tetragonal Cs3P8Ta (I4/mcm, tetragonal) / vdW-DF-cx / ΔEf -0.36 eV atom⁻¹
monoclinic AlCuGe2N4 (Pc, monoclinic) / r2SCAN meta-GGA / ΔEf -0.44 eV atom⁻¹
tetragonal Fe4Ni5Te4 (I4/m, tetragonal) / r2SCAN meta-GGA / ΔEf 0.06 eV atom⁻¹
triclinic aluminum titanate (Al2TiO5) (P-1, triclinic) / r2SCAN meta-GGA / ΔEf -3.30 eV atom⁻¹ [observed: Al2TiO5 (rhomb, Cmcm): formation enthalpy -2607.1 kJ/mol, or -3.3776 eV/atom (298 K)]
trigonal Cl2Ge2I2PtTe2 (P-3m1, trigonal) / rev-vdW-DF2 / ΔEf -0.52 eV atom⁻¹
rhombohedral Pb2Se3 (R-3m, rhombohedral) / r2SCAN+rVV10 / ΔEf -0.35 eV atom⁻¹
Ca2PI (R-3m) / HSE06 hybrid DFT / ΔEf -1.55 eV atom⁻¹
hexagonal Be3EuO4 (P-62c, hexagonal) / r2SCAN meta-GGA / ΔEf -2.97 eV atom⁻¹
rhombohedral PrTe2Tl (R-3m, rhombohedral) / r2SCAN+rVV10 / ΔEf -1.26 eV atom⁻¹
rhombohedral B4C7Ti9 (R-3m, rhombohedral) / r2SCAN meta-GGA / ΔEf -1.01 eV atom⁻¹
h-barium titanate / r2SCAN meta-GGA / ΔEf -3.40 eV atom⁻¹ [observed: BaTiO3 (P4mm): formation enthalpy -1659.8 kJ/mol (298 K)]
trigonal LiNi16Si24Te8 (P-3m1, trigonal) / r2SCAN meta-GGA / ΔEf -0.32 eV atom⁻¹
tetragonal CsO8Pd2Rh2 (P42/m, tetragonal) / r2SCAN meta-GGA / ΔEf -0.89 eV atom⁻¹
rhombohedral vanadium disulfide (VS2) (R3, rhombohedral) / r2SCAN+rVV10 / ΔEf -1.03 eV atom⁻¹
K2LiGdH6 (Fm-3m) / r2SCAN meta-GGA / ΔEf -0.32 eV atom⁻¹
CaPbGe (Cmcm) / r2SCAN meta-GGA / ΔEf -0.43 eV atom⁻¹
Mn3(BO3)2 (Pnnm) / HSE06 hybrid DFT / ΔEf -2.25 eV atom⁻¹
orthorhombic iron(II) oxide (FeO) (Immm, orthorhombic) / r2SCAN+U / ΔEf -1.41 eV atom⁻¹ [observed: FeO (wüstite, Fm-3m): formation enthalpy -272 kJ/mol (298.15 K, actual composition about Fe0.95O)]
rhombohedral Pd2SbTe6 (R-3, rhombohedral) / r2SCAN+rVV10 / ΔEf -0.24 eV atom⁻¹
monoclinic Ba7Ge4Te5 (Pm, monoclinic) / r2SCAN meta-GGA / ΔEf -1.45 eV atom⁻¹
monoclinic aluminum monotelluride (AlTe) (P2/m, monoclinic) / r2SCAN+rVV10 / ΔEf -0.39 eV atom⁻¹
La2Po2O (Ibam) / r2SCAN meta-GGA / ΔEf -2.33 eV atom⁻¹
Pt2Si3 (R-3m) / r2SCAN meta-GGA / ΔEf -0.34 eV atom⁻¹
monoclinic Cl2NTa (C2/m, monoclinic) / r2SCAN+rVV10 / ΔEf -1.46 eV atom⁻¹
cubic I4Sc2Te (Im-3m, cubic) / r2SCAN+rVV10 / ΔEf -1.38 eV atom⁻¹
(C3AsN3F8)3(C3AsN3IF7) (P1) / HSE06+D3 / ΔEf -1.24 eV atom⁻¹
triclinic Ir4Na3O12 (P1, triclinic) / r2SCAN meta-GGA / ΔEf -1.06 eV atom⁻¹
triclinic Bi3CuGe5MoO18 (P1, triclinic) / r2SCANh / ΔEf -1.56 eV atom⁻¹
orthorhombic AsIrSi (Pmn21, orthorhombic) / r2SCAN meta-GGA / ΔEf -0.51 eV atom⁻¹
monoclinic C11Sc4Ti9 (C2/m, monoclinic) / r2SCAN meta-GGA / ΔEf -0.86 eV atom⁻¹
rhombohedral Ag3BiCl6 (R-3, rhombohedral) / HSE06 hybrid DFT / ΔEf -0.78 eV atom⁻¹
orthorhombic CaSb3Y2 (Immm, orthorhombic) / r2SCAN meta-GGA / ΔEf -1.23 eV atom⁻¹